Simulation summary

Zr2Pt [Pnma] by r2SCAN => Fermi-level DOS including spin-orbit effects 0.73 per eV per atom, cohesive energy including spin-orbit coupling 6.26 eV atom⁻¹
IrPtB [Fdd2] by r2SCAN => Fermi-level DOS including spin-orbit effects 0.45 per eV per atom, cohesive energy including spin-orbit coupling 6.13 eV atom⁻¹
C12H20 [No. 2] by HSE06 => calculated smallest direct gap 5.03 eV, calculated Eg^SOC 5.03 eV
ThMn12-type ZrFe12 by r2SCAN => average Zr Bader charge 1.64 e, average Fe Bader charge -0.14 e